DFT results

r2SCAN+U gives Mn3(SeO3)4 in P21/c a ρ of 4.63 g/cm3 and an E_hull (compound itself excluded from the hull) of 58 meV per atom.
r2SCAN predicts that the (10-1) face of La2W2O9 in P-1, triclinic has a surface energy γ of 0.63 J m-2.
r2SCAN predicts that HoFe2B2 in I4/mmm, tetragonal (remark: 4f moments left out; the magnetic order is undecided) has a maximum on-site magnetic moment of 1.78 Bohr magnetons, a magnetization of 0.63 T, a spin polarization ratio at the Fermi energy (absolute value) of 23 % and a lowest energy among non-FM spin configurations, referenced to FM of 5 meV per magnetic atom.
r2SCAN+U predicts that Na4Cu3GaO8 in C2/m, monoclinic has a bulk elastic modulus of 86 GPa.
r2SCAN+rVV10 predicts that Ga4BiAs3 in P-43m, cubic has a plasmonic FOM (−Re ε/Im ε) at 250 nm of 0.44.
r2SCAN predicts that the (112) face of Ni8Ir3 in C2/m, monoclinic has a surface energy γ of 2.29 J m-2.
r2SCAN's bands fitted to HSE06's (with spin-orbit coupling) gives chalcopyrite copper gallium diselenide (temperature: 300, bands: hse06, carriers: electrons, doping: 19) an E_CBM − E_VBM of the bands used (HSE06+SOC) of 1.31 eV.
r2SCAN+rVV10 gives the (100) surface of Bi3TiNbO9 in P21 a surface energy γ of 1.05 J m-2.
HSE06 predicts that ScInS3 in R3m, rhombohedral has a calculated band-gap energy of 2.47 eV.
In the lab, NaTaO3 (Pnma) shows a band gap of 3.91 eV. r2SCAN+rVV10 gives tetragonal perovskite sodium tantalate a calculated band-gap energy of 2.83 eV.
r2SCAN, with independent particles predicts that YPt2Si in Pnma, orthorhombic has a 365 nm k value of the film of 2.25 and a thin-film refractive index (n) at λ = 365 nm of 2.52.
r2SCAN, with independent particles gives Mg6GaGe2 in Immm a 365 nm k value of the film of 4.25 and a thin-film refractive index (n) at λ = 365 nm of 2.85.